DFT results

ZnBeTe2 (I-42d), anion: Te / r2SCAN+rVV10 / energy of hydrolysis to H2Te -1.72 eV per H₂O